First-principles data

## O vacancy with 2 N in place of 2 O beside it near the interface of monoclinic HfO2(001) on amorphous SiO2, d = 0.7 Å from interface 1 into m-HfO₂
TASK results
remark: one site in one model; a nearby site is lower; a lower state of another sort isn't counted; the same calculation in HSE06 missed its lab check
thermodynamic transition level ε(+2/0) referenced to the valence band maximum of monoclinic HfO₂: 1.29 eV